DFT results

compound & space group & functional & magnetization M [μ_B/atom] \\
\hline
monoclinic Mg3In2O6 & C2/m & r2SCAN meta-GGA & 0.0 \\
tetragonal BaSrLuTaO6 & I-4 & r2SCAN meta-GGA & 0.0 \\
cubic Ba2NiRuO6 & Fm-3m & r²SCAN+U & 0.4 \\
rhombohedral TlYTe2 & R-3m & HSE06 hybrid DFT & 0.0 \\
LiRuSn4 & I4/mcm & DFT (PBE) & 0.0 \\
orthorhombic Ag2HgSiTe4 & Pmn21 & r²SCAN+rVV10 & 0.0 \\
scheelite-type sodium perrhenate & - & optB86b-vdW & 0.0 \\
orthorhombic TiNb2Au & Ama2 & r2SCAN meta-GGA & 0.0 \\
monoclinic In2WO4 & C2/c & DFT (PBE) & 0.0 \\
orthorhombic Tl5Pd2F13 & Cmmm & r2SCAN meta-GGA & 0.0 \\
monoclinic Ba(OH)2·H2O & Pm & DFT (PBEsol) & 0.0 \\
α-silver metavanadate & - & DFT (PBEsol) & 0.0 \\
rhombohedral Y2Mg2N3Cl & R-3m & r2SCAN meta-GGA & 0.0 \\
tetragonal Pd5TlAl2 & P4/mmm & r2SCAN meta-GGA & 0.0 \\
orthorhombic zinc germanium nitride & Pmc21 & r2SCAN meta-GGA & 0.0 \\
tetragonal Ag2BrCl & P4/mmm & r²SCAN+rVV10 & 0.0 \\